DFT results

According to DFT-PBE, Ba2TiMnO6 (P4/mmm, #123) (remark: not the ground state) has a net spin moment of 0.3 μB per atom. According to DFT-PBE, VIr4B2P (I4/mcm, #140) has a net spin moment of 0.1 μB per atom. According to DFT (LDA), YMoSe3 (P3m1, #156) has a net spin moment of 0.0 μB per atom. According to DFT-PBE, WTi2VO8 (C222, #21) (+3.6% uniaxial strain along [010]) has a net spin moment of 0.2 μB per atom. At the optB88-vdW level, MnFeP2S6 (C2, #5) (+2.25% uniaxial strain along [010]) shows a net spin moment of 0.8 μB per atom. At the DFT-PBE level, CoPd (Imma, #74) shows a net spin moment of 1.1 μB per atom. Measurements on CoPd (Fm-3m) find a saturation moment per atom of 1.16 μB (extrapolated to 0 K and infinite field, magnetic induction). At the DFT-r2SCAN level, Sr2MnPt2O7 (P-421m) shows a net spin moment of 0.2 μB per atom. At the DFT-r2SCAN level, Hf2Ti2CrN5 (I4mm, #107) shows a net spin moment of 0.0 μB per atom. At the DFT (LDA) level, WNbCrN3 (R32, #155) shows a net spin moment of 0.1 μB per atom. At the DFT-PBEsol level, MgCo6P4 (P-6m2) (on the lattice of MgRh6P4) shows a net spin moment of 0.1 μB per atom. At the AM05 level, RuPdGe (P4/nmm, #129) (+3% biaxial strain in the (001) plane, other dimensions held) shows a net spin moment of 0.1 μB per atom. At the DFT-PBE level, FePtNi (I4mm, #107) (on the lattice of FeCoNi) shows a net spin moment of 1.2 μB per atom. At the DFT-PBE level, TaWCo4 (F-43m, #216) shows a net spin moment of 0.2 μB per atom. At the PBE0 level, ilmenite-type MnSnO3 (R-3) (at 12 GPa) shows a net spin moment of 0.0 μB per atom. At the BLYP level, L12 Fe3Pd (Pm-3m, #221) shows a net spin moment of 2.2 μB per atom. At the DFT-PBEsol level, Fe9CoPd2 (P4/mmm, #123) (+1.5% biaxial strain in the (001) plane) shows a net spin moment of 2.2 μB per atom.